formula & system & functional & remark & log10 of the net rate per site in s⁻¹, ignoring competing reactions (150 °C) & log10 of the net rate per site in s⁻¹, ignoring competing reactions (250 °C) & log10 of the net rate per site in s⁻¹, ignoring competing reactions (350 °C) \\
\hline
amorphous HfO$_{2}$ with 6.7 OH per 100 Å² of surface & reaction O-H* + Hf(NMe2)4 → O-Hf(NMe2)3* + HNMe2 (Hf(NMe2)4 = tetrakis(dimethylamido)hafnium) at a full inhibitor layer of imidazole (bound by imidazole + OH* → C3H3N2* + H2O; 3.3 per nm²), less one molecule per cell,, lateral cell area 1.19 nm², under 10 Pa of gas & transition-state theory on rev-vdW-DF2//r²SCAN+rVV10 & not checked against measurements; from a constrained structure, not a true saddle; one patch of a glass that a learned potential made; with estimated vibrations & 3.9 & 2.5 & 1.2 \\
clean TiN (100) facet & reaction Ru(cymene)(chd) → Ru(cymene)* + chd* (Ru(cymene)(chd) = (1,3-cyclohexadiene)(p-cymene)ruthenium) at a full inhibitor layer of acetylacetone (enol) (bound by Hacac → C5H7O2* + ½ H2; 3.4 per nm²), less one molecule per cell,, lateral cell area 1.78 nm², under 10 Pa of gas & transition-state theory on rev-vdW-DF2//r²SCAN+rVV10 & not checked against measurements; from a constrained structure, not a true saddle; its electronic state is in doubt; the final products' energy is unknown; with estimated vibrations & -58.1 & -47.5 & -40.2 \\